Within HSE06 ΔSCF on r2SCAN+rVV10 geometries, a surface Zn atom (bonded to 3 O, and to N of the adsorbate; 1.3 Å below the adsorbate-free surface's top heavy atom) beside reacted trisilylamine (split into H8NSi3 (on O and Zn) and H (on Zn)) on hydroxylated wurtzite ZnO(0001) with a bridging OH density of 5.6 × 10¹⁴ cm⁻² (areal coverage of 0.92 per square nanometer) (remark: its lab check passed, but had no case like this; the slab has an unscreened polarization field; the slab's own field lowers the top's lines by roughly 0.2 eV against the substrate's; other products may be lower) is found to have an EB(Zn 2p3/2) − EB(substrate Zn 2p3/2) of 0.43 eV.
A surface Zn atom (bonded to 4 O; 2.6 Å below the adsorbate-free surface's top heavy atom) beside the adsorbed product of the step O-H* + O-ZrCl3* → (O)2ZrCl2* + HCl (earlier: ZrCl4 binds at O-H and loses Cl as HCl) on amorphous InGaZnO₄ with a surface OH density of 6.9 nm⁻² (areal coverage of 0.86 per square nanometer) was studied in r2SCAN ΔSCF on r2SCAN+rVV10 geometries (remark: its lab check passed, but had no case like this; one small patch, and a learned potential made the glass; the surface is metastable, as it has a lower form; the product may have lower forms), where its EB(Zn 2p3/2) − EB(substrate Zn 2p3/2) equals 0.18 eV, its Zn 2p3/2 XPS shift due to initial-state effects, measured from the substrate's own peak equals 0.00 eV and its Zn 2p3/2 XPS shift due to final-state effects, measured from the substrate's own peak equals 0.18 eV.
Within r2SCAN ΔSCF on r2SCAN+rVV10 geometries, a Zn atom (bonded to 2 C) of intact adsorbed ZnEt2 on fluorinated monoclinic HfO₂(1̄11) surface (18.3 F/nm²) (areal coverage of 0.76 per square nanometer) (remark: not checked against measurements; the surface is metastable, as it has a lower form; a bond of the surface opens) is found to have a Zn 2p3/2 core-level shift vs. Zn bonded to 2 C in gas-phase diethylzinc of -0.30 eV, an initial-state part of the Zn 2p3/2 shift (relative to Zn bonded to 2 C in gaseous ZnEt2) of 0.69 eV and a final-state (screening) part of the Zn 2p3/2 shift (relative to Zn bonded to 2 C in gaseous ZnEt2) of -0.99 eV.
Within r2SCAN ΔSCF on r2SCAN+rVV10 geometries, a Zn atom (bonded to 2 C, and to Ru of the surface) of intact adsorbed ZnEt2 on Ru(0001)-(2×2) with 0.25 ML of O in hcp sites (areal coverage of 0.57 per square nanometer) (remark: not checked against measurements; at best metastable, as a reacted form is lower) is found to have a work-function-corrected Zn 2p3/2 core-level shift relative to Zn bonded to 2 C in gaseous ZnEt2 (adsorbate-free surface Φ added) of -1.88 eV, an initial-state part of the Zn 2p3/2 shift (relative to Zn bonded to 2 C in gaseous ZnEt2, after adding the adsorbate-free surface's work function) of 0.57 eV and a final-state (screening) part of the Zn 2p3/2 shift (relative to Zn bonded to 2 C in gaseous ZnEt2, after adding the adsorbate-free surface's work function) of -2.45 eV.
Within HSE06 ΔSCF on r2SCAN+rVV10 geometries, a Zn atom (bonded to 2 C, and to 2 O of the surface) of intact adsorbed ZnEt2 on clean m-ZrO₂(1̄11) (areal coverage of 0.75 per square nanometer) (remark: not checked against measurements) is found to have a Zn 2p3/2 core-level shift vs. Zn bonded to 2 C in gas-phase diethylzinc of -2.18 eV.